Computed values

| formula | symmetry | theory | result |
|---|---|---|---|
| Hf₂N₂Po | P4̄m2 | HSE06 | calculated minimum direct band gap 0.48 eV; bandgap calculated with spin–orbit coupling (SOC) 0.41 eV |
| MgNi₂B₂O₆ | Pnnm | r2SCAN+U | calculated minimum direct band gap 4.18 eV |
| zinc molybdenum nitride (ZnMoN₂) | P6₃mc | HSE06 | calculated minimum direct band gap 2.04 eV; bandgap calculated with spin–orbit coupling (SOC) 0.53 eV |
| Bi2Se2S | P-3c1 | HSE06 | calculated minimum direct band gap 0.94 eV |